{"compound": "BiSbSe2", "space_group": "P3m1", "system": "keeping the BiSbTe2 lattice", "method": "PBE+D3(BJ)", "mean distance to the nearest neighbour [Å]": 2.946, "mean distance from the Se site to its first shell of neighbours [Å]": 3.089}
{"compound": "Bi2GeTe4", "system": "2D form", "method": "PBE0@PBE", "computed band gap [eV]": 1.35}